Simulation summary

## FeGaCl6 (Cm)
r²SCAN+U+rVV10 shifted to the HSE06 gap results
n∞: 1.77
high-frequency dielectric constant ε∞: 3.12
refractive index at a wavelength of 589 nm: 1.83
long-wavelength refractive-index anisotropy: 0.153
refractive-index anisotropy at 589 nm: 0.193
reciprocal dispersive power: 15

## BaFeAsF (P4/nmm)
r2SCAN results
shortest Fe–As bond length: 2.48 Å
shortest Ba–F bond length: 2.62 Å

## Sc4Ru2Zn (R-3m)
r2SCAN results
number of electrons in occupied 3d states per Sc atom: 1.9
occupied Sc 3d band centre relative to EF: -1.74 eV
number of electrons in occupied 4d states per Ru atom: 7.7
occupied Ru 4d band centre relative to EF: -2.00 eV
number of electrons in occupied 3d states per Zn atom: 9.9
occupied Zn 3d band centre relative to EF: -7.45 eV

## Tl2CeGeSe4 (P2/m)
r²SCAN+rVV10 results
Vzz(Ge): 1.82 ×10²¹ V/m²
asymmetry parameter of the electric field gradient at Ge: 0.20
absolute value of eQV_zz/h at the germanium nucleus: 8.64 MHz
highest nuclear quadrupole resonance frequency of germanium: 1.43 MHz

## perovskite barium zirconium sulfide
r²SCAN+rVV10 shifted to the HSE06 gap results
calculated onset energy in excess of the band gap Eg: 0.09 eV
direct absorption onset at α = 10 μm⁻¹: 2.23 eV
optical absorption coefficient for vertical transitions at a wavelength of 589 nm: 5.6 per μm
maximum theoretical PV efficiency for a 0.5-micrometer-thick absorber (direct absorption only): 23.9 %

## CaFe2Si2 (I4/mmm)
r2SCAN results
450 nm reflectance: 45 %
550 nm reflectance: 50 %
633 nm reflectance: 50 %
650 nm reflectance: 51 %

## Cs2Rb2V2O7 (C2/m)
r2SCAN results
number of electrons in occupied 2p states per O atom: 4.9
VBM-referenced center of mass of the occupied O 2p partial DOS: -1.47 eV

## BaLaPt2Sb2 (P-3m1)
r²SCAN+rVV10 results
interband ε2 at 3 eV: 8.4
interband ε2 at 5 eV: 7.8

## ScMgNb (P4/nmm)
r2SCAN results
ρλ along the worst axis: 37.0 ×10⁻¹⁶ Ω m²

## Rb2PdSb2 (Cmcm)
r²SCAN+rVV10 results
formation energy relative to the convex hull: 0.0 meV per atom
energy of cohesion: 2.91 eV/atom
mass density: 4.99 g/cm3
formation energy per atom including spin-orbit coupling: -0.574 eV/atom

## Li2Sc2ZrSe6 (C2/m)
r2SCAN results
absolute value of eQV_zz/h at the scandium nucleus: 3.34 MHz
highest nuclear quadrupole resonance frequency of scandium: 0.672 MHz
Vzz(Zr): -1.99 ×10²¹ V/m²
asymmetry parameter of the electric field gradient at Zr: 0.23
absolute value of eQV_zz/h at the zirconium nucleus: 8.48 MHz
highest nuclear quadrupole resonance frequency of zirconium: 2.52 MHz

## Cs2VW3O12 (R-3m)
HSE06 results
calculated band gap: 2.20 eV

## Pd5Cu4Au (P4/mmm)
r2SCAN results
real permittivity ε′ at 633 nm: -8.2
imaginary permittivity ε″ at 633 nm: 19

## YAlF6 (Fm-3m)
r2SCAN results
shortest Al–F bond length: 1.80 Å
shortest Y–F bond length: 2.17 Å

## Sc2CoRu5B2 (P4/mbm)
r2SCAN results
average QTAIM atomic volume of Sc: 9.6 Å^3
average QTAIM atomic volume of Co: 11.5 Å^3
average QTAIM atomic volume of Ru: 16.5 Å^3
average QTAIM atomic volume of B: 7.7 Å^3

## Sc3ZrP4 (Cmmm)
r2SCAN results
plasma energy ħω_p: 4.26 eV
Fermi-surface rms average of vF: 7.82 ×10⁵ m/s
ρ0λ product: 21.4 ×10⁻¹⁶ Ω m²
minimum unscreened plasma frequency: 4.23 eV
ωp,max: 4.30 eV
resistivity scaling figure of merit ρλ for the best axis: 21.0 ×10⁻¹⁶ Ω m²